Simulation summary

ligand-exchange pathway from InCl3 + Ga(CH3)3 to In(CH3)Cl2 + Ga(CH3)2Cl in the gas phase | r²SCAN-D4//ωB97X-D3(BJ) (remark: not checked against measurements) | reaction enthalpy ΔH_r (298 K): -52.1 kJ mol⁻¹
aminated m-HfO2(001) (3.8 μ-NH2 nm⁻², 3.8 μ-OH nm⁻²), F atom (bonded to Si, and to Hf of the surface) of intact adsorbed SiF4, coverage 0.95 × 10¹⁴ cm⁻² | HSE06 ΔSCF on r²SCAN+rVV10 geometries (remark: not checked against measurements; the surface is metastable, as it has a lower form) | F 1s binding energy shift relative to F bonded to Si in gas-phase SiF4: -4.64 eV
a-In-Zn-O (cation ratio In:Zn = 1:1), In atom (bonded to 6 O; 3.56 Å from the defect) at an O vacancy holding two H (charge +2; as one H on metal and a hydroxyl; the missing O was bonded to 2 In and 2 Zn; nearest metals Zn at 1.9 Å, In at 2.1 Å, Zn at 2.6 Å, In at 3.0 Å and In at 3.6 Å) | LAK on r²SCAN geometries (remark: such values missed their lab check, which had only other elements; a learned potential made the glass) | ¹¹⁵In nuclear quadrupole coupling constant (C_Q): -272 MHz
Al–As bond cleavage in Al(OH)2(H2O)-AsH2 (a cluster model of AlAs) by H3PO4 in aqueous solution, extra explicit waters: 3, etchant: 1 M, path: new group binds to the metal first | PBE0-D3(BJ)/SMD//B3LYP-D4 (remark: this method missed its lab check; includes the metal's uptake of water; the metal may hold too few waters) | reactant-complex free energy at 25 °C, referenced to the free reactants: -23.9 kJ mol⁻¹ | G(TS1) − G(separated reactants) for Al–O formation at 25 °C: 5.6 kJ mol⁻¹ | Gibbs free energy of the first intermediate (bond intact, new non-water ligand on the metal) relative to the separated reactants at 25 °C: 6.9 kJ mol⁻¹ | ΔG(TS2, 2 H transfers) vs. separated reactants at 25 °C: 4.9 kJ mol⁻¹ | Gibbs energy of the 2nd intermediate with respect to the infinitely separated reactants at 25 °C (bond retained, new group other than water coordinated to the metal): -48.4 kJ mol⁻¹ | ΔG‡ for H transfer via TS3 measured from the separated reactants at 25 °C: -9.6 kJ mol⁻¹
Ti3AlC(001)/m-HfO2(001)/Ti3AlC(001) stack, added N atom (bonded to 1 Al at 1.93 Å, 2 Hf at 2.05 to 2.06 Å and 1 Ti at 2.23 Å; 1.7 Å into the monoclinic HfO2(001) from the electrode's outer plane) at N on O's site (1.7 Å into the monoclinic HfO2(001) from the electrode's outer plane) in a stack | LAK ΔSCF on r²SCAN geometries (remark: atoms' shifts narrowly missed their lab check; one small model of the interface; atoms move off their sites; the stack's own moments are left out; the oxide's binding energies are probably too high) | N 1s BE (vs. E_F, calibrated to one measured line): 396.45 eV
reaction Ru(PhEt)(chd)* → Ru(cyclo[C(CH2CH2)CHCHCHCHCH])(chd)* + H* on Ru(10-15), PhEt: ethylbenzene, chd: 1,3-cyclohexadiene | harmonic transition-state theory on r²SCAN+rVV10//rev-vdW-DF2 (remark: the same calculation in rev-vdW-DF2 missed its lab check on barriers; a bond is so stretched that an adsorbate may be little more than its pieces; an adsorbate's ring lies on the surface, and has nearly left its metal) | lg(k_fwd/s⁻¹) at 200 °C: 8.2 | lg(k_fwd/s⁻¹) at 300 °C: 8.9 | lg(k_fwd/s⁻¹) at 400 °C: 9.4
N dangling-bond site backed by two Si with F added, close to the Si3N4/polar-GaN interfaces, depth 1.8 Å in a-Si3N4 from interface 2 with the N face (000-1) of GaN | HSE06 (remark: one site in one model) | integrated spin density in charge state 0: 0.00 μB | F–N bond length, the shortest bond of the F atom, in charge state 0: 1.440 Å | IAO charge on the fluorine atom (q = 0): -0.22 e
gas-phase ligand exchange TiH(N(CH3)2)2Cl + SiH4 → TiH2(N(CH3)2)2 + SiH3Cl | transition-state theory with Eckart tunneling on ωB97M-V//ωB97X-D3(BJ) (remark: not checked against measurements; a lower saddle may exist; one step's saddle wasn't found in DFT) | log₁₀ of the rate coefficient in cm³ molecule⁻¹ s⁻¹ at 100 °C in the high-pressure limit: -31.3 | log₁₀ of the rate coefficient in cm³ molecule⁻¹ s⁻¹ at 200 °C in the high-pressure limit: -27.6 | log₁₀ of the rate coefficient in cm³ molecule⁻¹ s⁻¹ at 300 °C in the high-pressure limit: -25.2 | log₁₀ of the rate coefficient in cm³ molecule⁻¹ s⁻¹ at 400 °C in the high-pressure limit: -23.5
a free-standing (001) film of 6 cation layers cut from polar orthorhombic (Pca21) ZrO2, polar axis c, 1×2 cell, with 2 × (OH⁻ added on the positive face and H⁺ added on the negative face), doped with 2 In for Zr and 1 O vacancy per 53 Å² cell, dopants in the outermost cation layer at the polarization's positive face | r²SCAN+rVV10 (remark: not checked against measurements; includes a lasting rearrangement of the host) | mean change on doping in the bond vectors of cation layer 1, counted from the polarization's positive face: 0.73 Å | mean change on doping in the bond vectors of cation layer 2, counted from the polarization's positive face: 0.18 Å | mean change on doping in the bond vectors of cation layer 3, counted from the polarization's positive face: 0.07 Å | mean change on doping in the bond vectors of cation layer 4, counted from the polarization's positive face: 0.03 Å | mean change on doping in the bond vectors of cation layer 5, counted from the polarization's positive face: 0.01 Å | mean change on doping in the bond vectors of cation layer 6, counted from the polarization's positive face: 0.01 Å
amorphous In-Ga-Zn oxide (In:Ga:Zn = 3:1:1), O atom (bonded to 3 In and 1 Ga; to 2 In and 1 Ga without the defect; 3.12 Å from the defect) at an O vacancy with one H 2.9 Å away (charge -1; as H on metal; the missing O was bonded to 2 In, 1 Ga and 1 Zn; the metals nearest to the vacant site are Ga at 1.4 Å, In at 2.0 Å, In at 2.2 Å, Zn at 2.4 Å and Ga at 3.2 Å) | r2SCAN (remark: such values missed their lab check; a learned potential made the glass; the structure isn't a minimum in HSE06; it may ionize in a larger cell; metals trap two of the electrons, and in HSE06 such forms are almost never as stable as charge +1) | nuclear quadrupole coupling constant C_Q of ¹⁷O: 3.15 MHz | quadrupole asymmetry parameter η: 0.12
Cd-doped wurtzite ZnS with Cd on 33.3% of cation sites, zero stress, one Zn32Cd16S48 special quasirandom structure (SQS) | r²SCAN+rVV10 (remark: not checked against measurements) | a-axis length: 3.905 Å | unit-cell parameter c: 6.392 Å
individual Mn atom on an uncovered MgO(100) substrate | transition-state theory on HSE06//r²SCAN+rVV10 with r²SCAN+rVV10's prefactor (remark: the same calculation in r2SCAN+rVV10 missed its lab check on barriers) | per-path rate constant for hopping in the lowest-barrier direction at 25 °C: 270 s⁻¹ | per-path rate constant for hopping in the lowest-barrier direction at 100 °C: 27000 s⁻¹ | per-path rate constant for hopping in the lowest-barrier direction at 250 °C: 5.2e+06 s⁻¹ | per-path rate constant for hopping in the lowest-barrier direction at 400 °C: 9.5e+07 s⁻¹
In2O3 in the amorphous state, In atom (bonded to 5 O; 3.08 Å from the defect) at interstitial H (charge -1; as H on metal; nearest metals In at 1.8 Å, In at 2.0 Å, In at 2.9 Å, In at 3.1 Å and In at 3.1 Å) | LAK on r²SCAN geometries (remark: such values missed their lab check, which had only other elements; a learned potential made the glass; usually not the lowest form at this charge; includes a lasting rearrangement of the glass) | ¹¹⁵In nuclear quadrupole coupling constant (C_Q): 270 MHz
amorphous In-Ga-Zn oxide (In:Ga:Zn = 3:2:1), Ga atom (bonded to 4 O; 3.76 Å from the defect) at an O vacancy holding one H (charge -1; as H on metal; the missing O was bonded to 2 In and 2 Ga; nearest metals Ga at 1.6 Å, In at 2.1 Å, Ga at 2.2 Å, In at 2.8 Å and Zn at 3.4 Å) | HSE06 on r²SCAN geometries (remark: such values missed their lab check; a learned potential made the glass; it may ionize in a larger cell; metals trap two of the electrons, and in HSE06 such forms are almost never as stable as charge +1) | ⁷¹Ga quadrupole coupling C_Q (eQV_zz/h): 16.9 MHz
Al on Ga's site with added F near the interface of amorphous HfO2 on amorphous InGaZnO4, 2.9 Å into the amorphous InGaZnO4 from interface 1 | r2SCAN (remark: one site in one model; its depth differs with its charge; not checked against measurements) | defect passivation energy, F2 molecule reference, mid-gap Fermi level of amorphous InGaZnO4 (negative = energy released): -2.10 eV | reaction energy of passivation by HF with release of 1/2 H2, Fermi level at midgap of amorphous InGaZnO4 (negative = exothermic): 0.72 eV
zirconium silicate in I41/amd, tetragonal, hydrogen-vacancy pair (H(i)–V(O)), charge +1, Cs symmetry, local vibrational mode: the 2nd highest of 2, a bend or wag of H across its bond to Si, in a phonon gap | HSE06 at r²SCAN's lattice (remark: its lab check passed, but had no case like this; the H fills the vacancy) | vibrational frequency in the harmonic approximation: 774 cm-1
amorphous In-Ga oxide (In:Ga = 2:1), O atom (bonded to 3 In; 2.82 Å from the defect) at an O vacancy holding one H (charge -1; as H on metal; the missing O was bonded to 2 In and 1 Ga; nearest metals In at 1.9 Å, In at 2.0 Å, Ga at 2.8 Å, In at 3.4 Å and In at 3.4 Å) | r2SCAN (remark: such values missed their lab check; a learned potential made the glass; it may ionize in a larger cell; metals trap two of the electrons, and in HSE06 such forms are almost never as stable as charge +1; includes a lasting rearrangement of the glass) | nuclear quadrupole coupling constant C_Q of ¹⁷O: 2.90 MHz | quadrupole asymmetry parameter η: 0.25
magnesium aluminate spinel in Fd-3m, cubic, sulfur substitutional on oxygen | r²SCAN with HSE06 band edges | zero-phonon line energy E_ZPL for capture of an electron by the defect with charge +1: 5.44 eV | Franck–Condon shift for electron capture at charge +1: 1.24 eV | ⟨ħω⟩ (e⁻ capture, initial q = +1): 74 meV | lower bound on the HR factor for electron capture at charge +1: 16.7 | classical barrier for nonradiative electron capture in the +1 charge state: 3.54 eV | photoluminescence linewidth at room temperature for recombination of a conduction-band electron with the defect in charge state +1: 0.76 eV
potassium-doped tetragonal HfO2 (space group P42/nmc) with K on 6.25% of its cation sites and compensating vacancies on 4.69% of its O sites, zero stress, one Hf30K2O61 special quasirandom structure (SQS) | r2SCAN (remark: not checked against measurements; the tetragonal cell is distorted, and is tetragonal only on average) | minimum pseudocubic lattice parameter: 5.109 Å | middle pseudocubic lattice parameter: 5.113 Å | maximum pseudocubic lattice parameter: 5.156 Å
HfSiO4 in I41/amd, Ti on Hf's site next to a vacancy of Hf, charge -1, spin 1/2, about C1 symmetry, nucleus: Si with 4 O at 1.61 to 1.69 Å, 1.69 Å from the atom with the most spin | DD-PBE0 on HSE06 geometries (remark: this charge is never the stable one) | net spin within the atom's Voronoi cell: -0.004 electrons
reaction chd* → cyclo[CH2CHCHCHCHCH]* + H* on Si/Ti-terminated C54-TiSi2(131) (axes a < b < c), chd: 1,3-cyclohexadiene | rev-vdW-DF2 (remark: this method missed its lab check) | forward barrier E_a,fwd, referenced to the adsorbed reactant: 0.54 eV | transition-state level on the energy profile, with the gas-phase reactant as zero: -1.28 eV
dimer-reconstructed Si0.5Ge0.5(100) bearing OH on Si and H on Ge in all dimers, in an alternating left-right pattern along the row, surface Si atom (bonded to O, Si and Ge, and to F of the adsorbate; 1.5 Å below the adsorbate-free surface's top heavy atom) beside reacted XeF2 (split into Xe (with no bond to the surface), F (on Ge) and F (on Si)), coverage 0.82 × 10¹⁴ cm⁻² | HSE06 ΔSCF on r²SCAN+rVV10 geometries (remark: its lab check passed, but had no case like this; one random arrangement of the alloy; other products may be lower) | Si 2p3/2 core ionization energy (relative to the vacuum level of the surface with no adsorbate, calibrated using one experimental peak): 105.63 eV | Si 2p3/2 binding energy shift relative to the substrate peak: 1.89 eV
(001)-oriented polar orthorhombic HfO2 (space group Pca2_1) between short-circuited nitrogen-terminated WN(0001) electrodes, thickness 8 cation planes, NiAs-structured WN strained in plane to the ferroelectric, atomically sharp interfaces, monodomain, polarization with respect to the cubic fluorite phase | TASK on r²SCAN+rVV10 geometries (remark: the same calculation in HSE06 missed its lab check; the electrode is strained by up to 6.7%; an electrode reconstructed) | hole injection barrier at the electrode to which the polarization points: 0.28 eV
reaction of Hf(OH)3Cl with H2O to form Hf(OH)4 and HCl in the gas phase | ωB97X-D3(BJ) | molar activation entropy from infinitely separated reactants along the singlet reaction path at 1 bar and 298 K: -141.0 J/(mol K) | ZPVE term in the enthalpy barrier for the singlet channel with respect to infinitely separated reactants: -5.4 kJ mol⁻¹